{"formula": "OH-terminated α-cristobalite SiO2(101), 4.9 single SiOH/nm²", "case": "reaction O-Ni(iPr-amd)* + H2O + H2O → O-Ni(OH)* + HiPr-amd + H2O (co-reactant's ligand exchange; following O-H* + Ni(iPr-amd)2 → O-Ni(iPr-amd)* + HiPr-amd; the grafted Ni is bonded to one O and one OH of the surface; iPr-amd = N,N'-diisopropylacetamidinato), A = 1.63 nm² per surface cell", "xc": "transition-state theory on r2SCAN+rVV10", "remark": "this method missed its lab check on barriers; a higher saddle may lie on the way; a spin crossing wasn't calculated; the products lie above the transition state; the reference surface isn't in its lowest form; the reference surface relaxed to a lower form", "log10[k(100 °C)/s⁻¹], starting from the adsorbed state": 5.9, "log10[k(200 °C)/s⁻¹], starting from the adsorbed state": 7.4, "log10[k(300 °C)/s⁻¹], starting from the adsorbed state": 8.5, "log10[k(400 °C)/s⁻¹], starting from the adsorbed state": 9.2}